Computed values

We ran PBE on karrooite (MgTi2O5) (Cmcm) and found that its D_calc is 3.57 g/cc, its E_compound − E_competing phases is -8 meV/atom and its atomization energy per atom is 6.46 eV/atom. As measured, it has a density of 3.58 g/cm³.